First-principles data

crystal, symmetry, theory, result
InRu2La8, C2/m, DFT-r2SCAN, magnitude of the In quadrupole coupling constant 65.6 MHz; highest ν_NQR(In) 10.6 MHz
Ta2Ir2GaSb, I-42d, DFT-r2SCAN, magnitude of the Ir quadrupole coupling constant 226 MHz; highest ν_NQR(Ir) 127 MHz
ZnAuIrNb, P4mm, DFT-r2SCAN, magnitude of the Ir quadrupole coupling constant 193 MHz; highest ν_NQR(Ir) 96.5 MHz; Vzz(Au) -7.23 ×10²¹ V/m²; quadrupole asymmetry parameter for gold 0.00; magnitude of the Au quadrupole coupling constant 95.7 MHz; highest ν_NQR(Au) 47.8 MHz
Au2RhY, I4/mmm, DFT-r2SCAN, magnitude of the Au quadrupole coupling constant 73.0 MHz; highest ν_NQR(Au) 36.5 MHz
Ir3Co3Cr2, P-6m2, DFT-r2SCAN, magnitude of the Ir quadrupole coupling constant 213 MHz; highest ν_NQR(Ir) 107 MHz
Zn2Au2Sc, I4/mmm, DFT-r2SCAN, magnitude of the Au quadrupole coupling constant 377 MHz; highest ν_NQR(Au) 188 MHz
C12H32Au2Cl8N2O6, P-1, r2SCAN+rVV10, magnitude of the Au quadrupole coupling constant 13.3 MHz; highest ν_NQR(Au) 6.99 MHz
AlIrLa, Pnma, DFT-r2SCAN, magnitude of the Ir quadrupole coupling constant 587 MHz; highest ν_NQR(Ir) 306 MHz
La2Ir2Zn3, C2/m, DFT-r2SCAN, magnitude of the Ir quadrupole coupling constant 721 MHz; highest ν_NQR(Ir) 386 MHz
AuTiZr2, Ama2, DFT-r2SCAN, magnitude of the Au quadrupole coupling constant 13.6 MHz; highest ν_NQR(Au) 7.75 MHz
InAu6Ca2, P-3m1, DFT-r2SCAN, magnitude of the Au quadrupole coupling constant 118 MHz; highest ν_NQR(Au) 59.3 MHz
IrMnTe4, P2/m, r2SCAN+rVV10, magnitude of the Ir quadrupole coupling constant 143 MHz; highest ν_NQR(Ir) 82.2 MHz
Sr2AuGa4Al3, P-4m2, DFT-r2SCAN, magnitude of the Au quadrupole coupling constant 108 MHz; highest ν_NQR(Au) 54.1 MHz
IrCaSiN, P4/nmm, DFT-r2SCAN, magnitude of the Ir quadrupole coupling constant 672 MHz; highest ν_NQR(Ir) 336 MHz
TaMoIr2, P4/mmm, DFT-r2SCAN, magnitude of the Mo quadrupole coupling constant 1.22 MHz; highest ν_NQR(Mo) 0.365 MHz; Vzz(Ir) 1.61 ×10²¹ V/m²; quadrupole asymmetry parameter for iridium 0.81; magnitude of the Ir quadrupole coupling constant 31.7 MHz; highest ν_NQR(Ir) 17.5 MHz
SrHg2, P6/mmm, DFT-r2SCAN, magnitude of the Hg quadrupole coupling constant 345 MHz; highest ν_NQR(Hg) 173 MHz
Ga4IrNiSc2, Amm2, DFT-r2SCAN, magnitude of the Ir quadrupole coupling constant 182 MHz; highest ν_NQR(Ir) 91.6 MHz
Au2CuCa8, Cm, DFT-r2SCAN, magnitude of the Au quadrupole coupling constant 196 MHz; highest ν_NQR(Au) 99.8 MHz
Ba2AuZn3In4, P-4m2, DFT-r2SCAN, magnitude of the Au quadrupole coupling constant 17.3 MHz; highest ν_NQR(Au) 8.64 MHz
AuRbPo, Pmma, r2SCAN+rVV10, magnitude of the Au quadrupole coupling constant 479 MHz; highest ν_NQR(Au) 256 MHz
Zn3IrSr2Ge4, P-4m2, DFT-r2SCAN, magnitude of the Ir quadrupole coupling constant 102 MHz; highest ν_NQR(Ir) 51.2 MHz
Mg2Ir2In, P4/mbm, DFT-r2SCAN, magnitude of the Ir quadrupole coupling constant 189 MHz; highest ν_NQR(Ir) 94.5 MHz
Al3Pd2IrSc3, P-62m, DFT-r2SCAN, magnitude of the Ir quadrupole coupling constant 429 MHz; highest ν_NQR(Ir) 214 MHz
AuCuSe2S2, P21/m, DFT-r2SCAN, magnitude of the Au quadrupole coupling constant 301 MHz; highest ν_NQR(Au) 151 MHz
PuAuKS3, Cmcm, r2SCAN+rVV10, magnitude of the Au quadrupole coupling constant 342 MHz; highest ν_NQR(Au) 174 MHz
Ba2AuAl4Si3, P-4m2, DFT-r2SCAN, magnitude of the Au quadrupole coupling constant 328 MHz; highest ν_NQR(Au) 164 MHz
Ga3AuMg, P21/m, DFT-r2SCAN, magnitude of the Au quadrupole coupling constant 169 MHz; highest ν_NQR(Au) 85.0 MHz
CoIr, Pmmn, DFT-r2SCAN, magnitude of the Ir quadrupole coupling constant 24.3 MHz; highest ν_NQR(Ir) 13.0 MHz
HgBiTeI, P3m1, r2SCAN+rVV10, magnitude of the Hg quadrupole coupling constant 41.6 MHz; highest ν_NQR(Hg) 20.8 MHz
IrTi3S8, R-3m, r2SCAN+rVV10, magnitude of the Ir quadrupole coupling constant 387 MHz; highest ν_NQR(Ir) 194 MHz
Rb3NaHg2H8, P-3m1, DFT-r2SCAN, magnitude of the Hg quadrupole coupling constant 203 MHz; highest ν_NQR(Hg) 102 MHz
AuCsTe3, C2/c, r2SCAN+rVV10, magnitude of the Au quadrupole coupling constant 562 MHz; highest ν_NQR(Au) 281 MHz